Calculations on Zr₅AsSb₃ (P6₃/mcm, hexagonal) with MACE-MPA-0 (machine-learned potential) yield an E_f of -0.8 eV atom⁻¹.

With PET-OMat-S (machine-learned potential), we obtain for the (010) surface of ZnGeN2 (P21/c) (12.7 Å film) a specific surface energy of 1.2 J/m^2.